{"compound": "calcium platinum hydride (CaPtH2)", "space_group": "R-3m, #166", "method": "WC", "electron effective mass [m_e]": 0.20}
{"compound": "strontium magnesium zinc fluoride (SrMgZn2F8)", "space_group": "Cmmm, #65", "method": "LDA", "electron effective mass [m_e]": 0.50}
{"compound": "rubidium aluminum selenide (RbAlSe2)", "space_group": "R-3m, #166", "method": "PBEsol", "remark": "doubtful: two programs disagree under PBEsol", "electron effective mass [m_e]": 0.17}
{"compound": "cesium potassium lead fluoride (CsKPbF6)", "space_group": "P312, #149", "method": "r2SCAN", "electron effective mass [m_e]": 1.34}